Simulation summary

With MACE-MPA-0 (machine-learned potential), we obtain for tetragonal NbW3 [P4/mmm] a Debye temperature derived from elastic moduli of 366.8 K.
With GGA-PBEsol, we obtain for trigonal Si3Ge2Sn [P3m1] a Debye temperature derived from elastic moduli of 367.9 K.
Calculations on zinc-blende SiGe with GGA-PBE yield a Debye temperature derived from elastic moduli of 453.7 K.
Calculations on TiSiC2 [P3m1] with GGA-PBEsol yield a Debye temperature derived from elastic moduli of 684.8 K.
Calculations on monoclinic Si5C3Sn2 [Cm] with PET-OMat-S (machine-learned potential) yield a Debye temperature derived from elastic moduli of 428.8 K.
Calculations on Sn2MoWO10 [Pm] with PET-OMAD-S (machine-learned potential) yield a Debye temperature derived from elastic moduli of 226.0 K.
With PET-MAD-S 1.6 (machine-learned potential), we obtain for trigonal HfSn5C6 [P31m] a Debye temperature derived from elastic moduli of 422.2 K.
Calculations on K2AgBi [Cmcm] with GGA-PBE yield a Debye temperature derived from elastic moduli of 134.4 K.
Calculations on tetragonal Cs5Sr2Sb3 [I4/mmm] with GGA-PBEsol yield a Debye temperature derived from elastic moduli of 131.6 K.
With r²SCAN, we obtain for tetragonal Cd2SO [P4/mmm] a Debye temperature derived from elastic moduli of 330.5 K.
With r²SCAN, we obtain for tetragonal Y2BiSb [P4/mmm] a Debye temperature derived from elastic moduli of 249.2 K.
With PET-OMat-S (machine-learned potential), we obtain for orthorhombic Ga4AlP4As [Imm2] a Debye temperature derived from elastic moduli of 411.1 K.
Calculations on tetragonal Al4PAs2Sb [P-42m] with GFN1-xTB (tight binding) yield a Debye temperature derived from elastic moduli of 306.1 K.
Calculations on cubic Na4HF3 [Pm-3m] with GGA-PBEsol yield a Debye temperature derived from elastic moduli of 482.8 K.
With PET-OMat-S (machine-learned potential), we obtain for monoclinic YSc2InGa2N6 [Cm] a Debye temperature derived from elastic moduli of 515.8 K.
With rigid-ion Morse (force field), we obtain for Li4SiO4 [Cmcm] a Debye temperature derived from elastic moduli of 684.4 K.
Calculations on Ga2Al3P2As3 [Cm] with MACE-MPA-0 (machine-learned potential) yield a Debye temperature derived from elastic moduli of 380.6 K.
With MACE-MPA-0 (machine-learned potential), we obtain for monoclinic Ta5NbC3 [Cm] a Debye temperature derived from elastic moduli of 398.6 K.
Calculations on orthorhombic BaSrHfTiO6 [Pmm2] with GGA-PBE yield a Debye temperature derived from elastic moduli of 486.2 K.
Calculations on rhombohedral Co3NiPd4 [R-3m] with SevenNet-0 (machine-learned potential) yield a Debye temperature derived from elastic moduli of 334.8 K.
Calculations on BaSrHf2O6 [Cmmm] with GGA-PBE yield a Debye temperature derived from elastic moduli of 473.2 K.
Calculations on cubic KNaNiF6 [F-43m] with PBE+U yield a Debye temperature derived from elastic moduli of 304.2 K.
Calculations on orthorhombic Co2Ni4P3 [Amm2] with PET-OMat-S (machine-learned potential) yield a Debye temperature derived from elastic moduli of 438.3 K.
Calculations on La4As3N [Pm-3m] with MACE-MPA-0 (machine-learned potential) yield a Debye temperature derived from elastic moduli of 300.0 K.